Calculated properties

r2SCAN+rVV10 gives the band of the Si-O stretch of O bonded to Si and Sn (mixed with the Sn-O stretch of O bonded to Si and Sn; one mode per cell) at the reacting site before the step Sn-O-H* + HfCl4 → Sn-O-HfCl3* + HCl (earlier: SnCl4 binds at O-H and loses Cl as HCl, then H2O replaces the grafted group's Cl with OH, releasing HCl (three times)) on α-cristobalite SiO2(101) with 4.9 single silanols per nm² (1.6 nm² cell) (remark: not checked against measurements) an IR intensity per cell from the dynamic dipole normal to the surface of 440 km/mol.